DFT results

Q: What does HSE06 hybrid DFT give for the (010) face of LaTaN₂O (space group Pbcm) (t_film = 5.6 Å)?
A: The γ_surf is 1.27 J m⁻².

Task: estimate the HSE06 hybrid DFT result for the (010) surface of Zn4SSe3 (space group Cm) (9.8 Å film).
Answer: γ_surf 0.38 J m⁻²

Task: estimate the r2SCAN meta-GGA result for the (001) face of CoTeO₃ (cobalt tellurite) (space group Pnma) (t_film = 10.5 Å) (remark: not the ground state).
Answer: γ_surf 0.57 J m⁻²

Task: estimate the PET-OMat-S (machine-learned potential) result for the (11-20) surface of Ni2CuAl2 (space group R3m) (8.0 Å film).
Answer: γ_surf 1.54 J m⁻²

Q: What does PET-MAD-S 1.6 (machine-learned potential) give for the (11-20) face of Ge₃SeTe₂ (space group P3m1) (t_film = 10.2 Å)?
A: The γ_surf is 0.39 J m⁻².

Task: estimate the r2SCAN meta-GGA result for the (001) face of TiAs (titanium arsenide) (space group P2₁3) (t_film = 7.5 Å).
Answer: γ_surf 0.43 J m⁻²

Q: What does DFT (PBEsol) give for the (010) surface of YGe2NbO6 (space group Amm2) (6.2 Å film)?
A: The γ_surf is 0.61 J m⁻².

Task: estimate the r2SCAN meta-GGA result for the (101) face of TiRu₅Si₄ (space group P4/mmm) (t_film = 11.5 Å).
Answer: γ_surf 2.66 J m⁻²

Task: estimate the r2SCAN meta-GGA result for the (001) face of ZrPdIn₂ (space group Cmcm) (t_film = 6.9 Å).
Answer: γ_surf 1.50 J m⁻²

Task: estimate the r2SCAN+SOC result for the (100) face of CaZnGa₃ (space group I4mm) (t_film = 6.2 Å).
Answer: γ_surf 0.93 J m⁻²

Q: What does DFT (PBEsol) give for the (010) surface of Ti3MoPt (space group Cmcm) (7.9 Å film)?
A: The γ_surf is 2.27 J m⁻².

Q: What does AM05 give for the (100) face of In₂Al₃Sb₅ (space group I-4m2) (t_film = 8.9 Å) (remark: doubtful: it includes the strain energy of another functional's geometry)?
A: The γ_surf is 0.51 J m⁻².